an excess Ge atom dissolved in P-doped SiO2 glass with P:Si of 1:8 (charge +2, mean over cells' lowest sites) was studied in DFT-r2SCAN (remark: the glass is a bond-switching model), where its Bader partial charge of germanium equals 1.45 e and its total magnetisation equals 0.0 Bohr magnetons. Within r2SCAN on r2SCAN+rVV10 geometries, a surface Ge atom (bonded to H, Si and Ge, and to Ru of the adsorbate; 1.4 Å below the adsorbate-free surface's top heavy atom) beside reacted RuO4 (split into O2Ru (on Ge and Si), O (on Si) and O (on Ge and Si)) on Si0.5Ge0.5(100), with OH on each dimer's Si and H on its Ge, on alternate sides of the row (coverage 0.82 per nm²) (remark: one random arrangement of the alloy; other products may be lower) is found to have a ground-state partial charge on Ge from Bader analysis of 0.25 e and a Bader charge on Ge in the core-hole state, including the charge of the hole of -0.12 e. A surface Ge atom (bonded to O and 2 Ge, and to F of the adsorbate; 1.7 Å below the adsorbate-free surface's top heavy atom) beside reacted XeF2 (split into Xe (with no bond to the surface) and 2 × F (on Ge)) on Ge(100)-(2×1), with one OH and one H on each dimer, and every OH on the same side of the row (coverage 0.78 per nm²) was studied in r2SCAN on r2SCAN+rVV10 geometries (remark: other products may be lower), where its ground-state partial charge on Ge from Bader analysis equals 1.17 e and its Bader charge on Ge in the core-hole state, including the charge of the hole equals 1.12 e. Within DFT-r2SCAN, a single additional Ge atom in TaN (#187) (having taken the site of one N, which it pushed off) is found to have a partial charge on germanium from Bader analysis of -0.48 e, a Ge site moment, m(Ge) of 0 Bohr magnetons, a V_rel of 23.0 Å³, a minimum Ge-N distance of 1.88 Å and a minimum Ge-Ta distance of 2.38 Å. Ge diffusion via vacancies in Al2Au (#225) (on Al's site, paired with a vacancy of Al) was studied in DFT-r2SCAN, where its Bader atomic charge of germanium in the transition-state configuration equals 0.20 e, its local magnetic moment on Ge in the transition state equals 0 Bohr magnetons, its relaxation volume ΔV_rel at the transition state equals 2.7 Å³, its shortest Ge-Au interatomic distance at the saddle point equals 2.45 Å and its shortest Ge-Al interatomic distance at the saddle point equals 2.99 Å. Within DFT-r2SCAN, interstitial Ge (Ge_i) diffusion in Nb4N3 (#139) is found to have a QTAIM charge of Ge in the ground-state configuration of -0.99 e, a μ(Ge) in the lowest-energy state of 0 Bohr magnetons, a defect relaxation volume in the ground state of 14.9 Å³, a nearest germanium-niobium separation in the lowest-energy state of 2.39 Å and a nearest germanium-nitrogen separation in the lowest-energy state of 3.10 Å. Within DFT-r2SCAN, interstitial Ge (Ge_i) diffusion in Nb2N (#162) is found to have a Bader atomic charge of germanium in the transition-state configuration of -0.85 e, a local magnetic moment on Ge in the transition state of 0 Bohr magnetons, a relaxation volume ΔV_rel at the transition state of 16.5 Å³, a shortest Ge-Nb interatomic distance at the saddle point of 2.27 Å and a shortest Ge-N interatomic distance at the saddle point of 2.78 Å.